DFT results

r2SCAN run on BaAl2Si2 [I4/mmm] finished: calculated E_gap = 0.00 eV
PBEsol run on Ti3Cr2Si3 [P6_3/mcm], neutral H_i, vs. pure elements, 32 atoms/cell finished: defect formation enthalpy ΔH_f = -0.68 eV
PET-OMat-S (machine-learned potential) run on CsAcTe2(11-20) surface [R-3m], 4.8-Å-thick slab finished: surface energy = 0.29 J/m2
OFR2 run on C15 NbCr2, Si_Cr, 1/16 substitution finished: average DOS within approximately ±0.4 eV of the Fermi level = 0.960 states/eV per atom
r²SCAN+SOC run on Ta2PdC [R-3m], neutral Va_C, vs. pure elements, 28 atoms/cell (remark: doubtful: it includes the strain energy of another functional's geometry) finished: defect formation enthalpy ΔH_f = 2.43 eV
HSE06 run on KRhF6(11-20) surface [R-3m], 11.3-Å-thick slab finished: maximum spin magnetic moment on a single atom = 1.367 Bohr magnetons
vdW-DF run on Ca2YAgSe4 [P2/m] finished: cell volume per atom = 26.7 Å³ per atom
HSE06 run on CoNiB [Fdd2], (010) surface, 4.6 Å film finished: calculated E_gap = 0.00 eV
HSE06 run on Mg4ZnCdO6 [Pm] finished: average electron effective mass = 0.29 m_0
r²SCAN+SOC run on Cs2ZrCl4Br2(100) surface [C2/m], 12.8-Å-thick slab (remark: doubtful: it includes the strain energy of another functional's geometry) finished: surface energy = 0.11 J/m2
rVV10 run on Sn3Se4 [R-3m], neutral Sn vacancy (site 1 of 2), 28-atom cell, Se-rich finished: defect formation enthalpy ΔH_f = 0.26 eV
HSE06 run on Sc6InGa5 [Immm], neutral Sc_Ga (site 2 of 3), periodic cell with 24 atoms finished: average DOS within approximately ±0.4 eV of the Fermi level = 0.538 states/eV per atom
r²SCAN+D3(BJ)-ATM run on V3Al2C [P4_132], B_C, 1/4 substitution finished: ΔE_sub = 0.58 eV
PBEsol run on CaSi3 [I4/mmm], Sc substituting for Ca (17-fold site), 1 in 16 finished: ΔE_sub = -0.11 eV
HSE06 run on Ca4AgCuN2 [Amm2], (110) surface, 7.1 Å film finished: workfunction = 3.40 eV
GW (G0W0 from r²SCAN) run on CdZnO2 [Cm] finished: calculated largest E_g near the Fermi energy = 0.800 eV, calculated gap between the highest occupied and lowest unoccupied levels = 0.800 eV
r²SCAN+D3(BJ) run on InGaSSe2 [R3m], sheet, 2 layers (remark: doubtful) finished: workfunction = 4.00 eV
r2SCAN run on LaPd3Ni2 [P6/mmm] finished: cell volume per atom = 16.7 Å³ per atom
r2SCAN run on Bi2InO4F(010) surface [C2/m], 5.1-Å-thick slab finished: surface energy = 1.18 J/m2
PBEsol run on MgRuCoGe(110) surface [F-43m], 14.6-Å-thick slab finished: surface energy = 1.76 J/m2
HSE06 run on CdSnAsSb(11-20) surface [R3m], 4.4-Å-thick slab finished: ionization potential (IP) = 5.41 eV
r2SCAN run on HfMn2 [P63/mmc], (10-10) surface, 4.2 Å film (remark: doubtful: the cell isn't fully relaxed) finished: average DOS within approximately ±0.2 eV of the Fermi level = 0.992 states/eV per atom, degree of spin polarisation around E_F = -31.41 %, maximum spin magnetic moment on a single atom = 3.831 Bohr magnetons
PBEsol run on In8Sn3 [C2/m], (110) surface, 4.3 Å film finished: surface energy = 0.53 J/m2
HSE06 run on Zr2TiRuN4(010) surface [P2_1/m], 8.0-Å-thick slab (remark: doubtful: it includes the strain energy of another functional's geometry) finished: surface energy = 2.50 J/m2